Pnma SrIn2O4(001) on Fm-3m SrSe(100) by r2SCAN+rVV10 with HSE06 band edges → valence offset (film less substrate) -1.63 eV, conduction offset (film less substrate) -1.08 eV
CaSe(100)/Ag$_2$SO$_4$(001) interface by r2SCAN+rVV10 with HSE06 band edges → valence offset (film less substrate) 0.71 eV, conduction offset (film less substrate) 0.39 eV
AgInS$_2$(110)/MgGeAs$_2$(110) interface by r2SCAN+rVV10 (remark: not checked against measurements) → valence offset (film less substrate) -0.40 eV, conduction offset (film less substrate) -0.83 eV
I-42d CdSnP2(110) on I-42d ZnSnP2(110) by r2SCAN+rVV10 with dielectric-dependent hybrid r2SCAN band edges (remark: not checked against measurements) → valence offset (film less substrate) 0.00 eV, conduction offset (film less substrate) -0.49 eV
Cmc21 Ag2GeS3(110) on P-4m2 HgCdTe2(001) [zincblende (100)] by r2SCAN+rVV10 with HSE06 band edges → valence offset (film less substrate) -0.28 eV, conduction offset (film less substrate) 0.91 eV
LaOS(110)/La$_2$O$_2$Se(0001) interface by r2SCAN+rVV10 with HSE06 band edges → valence offset (film less substrate) 0.54 eV, conduction offset (film less substrate) -0.21 eV
P-4m2 HgCdTe2(100) [zincblende (110)] on F-43m CdTe(110), fit 2 by r2SCAN+rVV10 with HSE06 band edges (remark: not checked against measurements) → valence offset (film less substrate) 0.22 eV, conduction offset (film less substrate) -0.64 eV
InGaP$_2$(001) [zincblende (100)]/GaAs(100) interface, fit 2 by r2SCAN+rVV10 with HSE06 band edges (remark: not checked against measurements) → valence offset (film less substrate) -0.41 eV, conduction offset (film less substrate) 0.07 eV; vs experiment: the interface of GaAs with Ga0.5In0.5P: valence band offset = 0.3 eV (GaAs's edge is the higher, lattice-matched), conduction band offset = 108 meV (Ga0.5In0.5P's edge is the higher, composition x about 0.5, internal photoemission)
Fm-3m Li2S(111) on P63mc InN(10-10) by r2SCAN+rVV10 with HSE06 band edges → valence offset (film less substrate) -0.79 eV, conduction offset (film less substrate) 2.85 eV
MgAl$_2$O$_4$(110)/MnF$_2$(100) interface by r2SCAN+rVV10 with HSE06 band edges → valence offset (film less substrate) -0.77 eV, conduction offset (film less substrate) 1.68 eV
P2/c Lu2WO6(100) on Pa-3 FeS2(100) by r2SCAN+rVV10 with HSE06 band edges → valence offset (film less substrate) -1.65 eV, conduction offset (film less substrate) 0.85 eV
AgGaS$_2$(103)/AgGaSe$_2$(103) interface by r2SCAN+rVV10 with dielectric-dependent hybrid r2SCAN band edges (remark: not checked against measurements) → valence offset (film less substrate) -0.51 eV, conduction offset (film less substrate) 0.53 eV
SrSi$_6$N$_8$(010)/Zn$_2$PN$_3$(100) interface by r2SCAN+rVV10 with HSE06 band edges → valence offset (film less substrate) -0.03 eV, conduction offset (film less substrate) 0.20 eV
GaO$_2$H(100)/B$_4$C(010) interface by r2SCAN+rVV10 with HSE06 band edges → valence offset (film less substrate) -3.42 eV, conduction offset (film less substrate) -1.68 eV
InGaSb$_2$(100) [zincblende (110)]/HgCdTe$_2$(112) [zincblende (110)] interface, fit 4 by r2SCAN+rVV10 with dielectric-dependent hybrid r2SCAN band edges (remark: not checked against measurements) → valence offset (film less substrate) 0.48 eV, conduction offset (film less substrate) 0.03 eV
InGaAs$_2$(112) [zincblende (110)]/ScVO$_4$(101) interface by r2SCAN+rVV10 with HSE06 band edges → valence offset (film less substrate) 3.48 eV, conduction offset (film less substrate) -0.10 eV
MgGeAs$_2$(100)/Ge(100) interface, fit 2 by r2SCAN+rVV10 (remark: this method missed its lab check) → valence offset (film less substrate) -0.36 eV, conduction offset (film less substrate) 0.49 eV
P21/c ZrO2(110) on I41/amd NbBO4(110) by r2SCAN+rVV10 with HSE06 band edges → valence offset (film less substrate) 1.79 eV, conduction offset (film less substrate) 2.69 eV
Pna21 BiInO3(010) on Fm-3m HfO2(110) by r2SCAN+rVV10 with HSE06 band edges → valence offset (film less substrate) 0.36 eV
Fm-3m NaBr(100) on P42/mnm FeGa3(001) by r2SCAN+rVV10 with HSE06 band edges → valence offset (film less substrate) -2.89 eV, conduction offset (film less substrate) 1.52 eV
Cu$_2$CdSnTe$_4$(101)/t-HfO$_2$(101) interface by r2SCAN+rVV10 with HSE06 band edges → valence offset (film less substrate) 3.55 eV, conduction offset (film less substrate) -2.24 eV
P-3m1 La2O2S(01-11) on Pnma SrHfO3(001) by r2SCAN+rVV10 with HSE06 band edges → valence offset (film less substrate) 0.88 eV, conduction offset (film less substrate) -0.78 eV
F-43m CdS(110) on P-4m2 InGaP2(112) [zincblende (110)], fit 2 by r2SCAN+rVV10 with dielectric-dependent hybrid r2SCAN band edges (remark: not checked against measurements) → valence offset (film less substrate) -1.24 eV, conduction offset (film less substrate) -0.54 eV
ZrSiO$_4$(110)/TlI(010) interface by r2SCAN+rVV10 with HSE06 band edges → valence offset (film less substrate) -3.47 eV
BaSe(100)/rhombohedral MoS$_2$(0001) interface by r2SCAN+rVV10 with HSE06 band edges → valence offset (film less substrate) 0.58 eV, conduction offset (film less substrate) 1.84 eV
ZnGeAs$_2$(110)/Ga$_2$AsP(112) [zincblende (110)] interface, fit 2 by r2SCAN+rVV10 (remark: not checked against measurements) → valence offset (film less substrate) 0.28 eV, conduction offset (film less substrate) -0.52 eV
CuAlTe$_2$(103)/CuInSe$_2$(103) interface, fit 2 by HSE (remark: not checked against measurements) → valence offset (film less substrate) 0.38 eV, conduction offset (film less substrate) 1.75 eV
Ba$_3$As$_2$O$_8$(0001)/LaBO$_3$(011) interface by r2SCAN+rVV10 with HSE06 band edges → valence offset (film less substrate) 0.02 eV, conduction offset (film less substrate) -0.45 eV
LaGaO$_3$(001)/SiC(110) (F$\bar{4}$3m) interface by r2SCAN+rVV10 with HSE06 band edges → valence offset (film less substrate) -2.35 eV, conduction offset (film less substrate) 0.93 eV
AuI(001)/AgTaF$_6$(001) interface by r2SCAN+rVV10 with HSE06 band edges → valence offset (film less substrate) 1.82 eV, conduction offset (film less substrate) -1.27 eV
RuSb$_2$(110)/CaI$_2$(0001) interface by r2SCAN+rVV10 with HSE06 band edges → valence offset (film less substrate) 1.94 eV, conduction offset (film less substrate) -1.81 eV
Pnma La2TiO5(001) on F-43m CdTe(110) by r2SCAN+rVV10 with HSE06 band edges → valence offset (film less substrate) -2.12 eV, conduction offset (film less substrate) 1.68 eV